| Formula | Symmetry | Method | Remark | Highest Γ-point phonon frequency [1/cm] |
|---|---|---|---|---|
| tetragonal CaGeO₂S | P4mm | MACE-MPA-0 (machine-learned potential) | without LO-TO splitting | 485 |